| formula | space group | functional | KR (300 K, MLIP) [GPa] |
|---|---|---|---|
| MgRuSi | P4/nmm | a learned potential, Reuss's bound at 300 K, on a structure that the potential relaxed and DFT didn't | 109.4 |
| Li2NiMnO4 | P2/m | a learned potential, Reuss's bound at 300 K, on a structure that the potential relaxed and DFT didn't | 125.1 |